DFT results

* Tl2ReBr6 [C2/m, #12], Se substituting for Br (SeBr) (site 1 of 2), substituted fraction x = 1/24: DD-r2SCANH (remark: not the ground state; doubtful) calculated widest gap near the Fermi level 1.602 eV
* Sc5In2AlN8 [P2/m], neutral Sc-on-In antisite (site 2 of 2), 32-atom cell: HSE06 hybrid DFT calculated widest gap near the Fermi level 2.051 eV, calculated gap between filled and empty levels 2.051 eV
* 1T-platinum disulphide [P-3m1, #164], Sc substituting for Pt (ScPt), substituted fraction x = 1/9: rSCAN calculated widest gap near the Fermi level 0.714 eV, calculated gap between filled and empty levels 0.000 eV [measured: undoped PtS2 (P-3m1): band gap = 0.95 eV (layer-type structure)]
* Mg3Cd3Zn2O8 [C2/m]: mTASK calculated widest gap near the Fermi level 2.546 eV, calculated gap between filled and empty levels 2.546 eV
* normal spinel magnesium aluminium oxide, Mo substituting for Al (MoAl), substituted fraction x = 1/16: DFT (PBEsol) (remark: doubtful) calculated widest gap near the Fermi level 2.932 eV
* SnFBr [P2_1/m, #11]: PBEsol0 calculated widest gap near the Fermi level 3.939 eV, calculated gap between filled and empty levels 3.939 eV
* Zn4Se3Te [Pmm2, #25], Cl substituting for Te (ClTe), substituted fraction x = 1/4: r2SCAN+D3(BJ) calculated widest gap near the Fermi level 1.453 eV, calculated gap between filled and empty levels 0.000 eV
* BeZnS2 [I-42d], neutral Zn vacancy, 32-atom cell: DD-r2SCANH calculated widest gap near the Fermi level 2.693 eV, calculated gap between filled and empty levels 0.942 eV, net spin moment of the cell 2 μB, largest spin moment on one atom 0.317 μB
* Y3AlO6 [Cmc2_1, #36], Cd substituting for Al (CdAl), substituted fraction x = 1/4: HSE06 hybrid DFT calculated widest gap near the Fermi level 3.240 eV, calculated gap between filled and empty levels 2.084 eV, net spin moment of the cell 1 μB, largest spin moment on one atom 0.549 μB
* Ba2CdH6 [I4/mmm]: DD-RSH-CAM calculated widest gap near the Fermi level 2.752 eV, calculated gap between filled and empty levels 2.752 eV
* SrRuAlO6 [P312]: Hartree-Fock calculated widest gap near the Fermi level 5.283 eV, calculated gap between filled and empty levels 5.283 eV
* Ga3P2As [R3, #146], Sb substituting for As (SbAs) (site 1 of 2), substituted fraction x = 1/4: evGW0@r2SCAN calculated widest gap near the Fermi level 1.765 eV, calculated gap between filled and empty levels 1.765 eV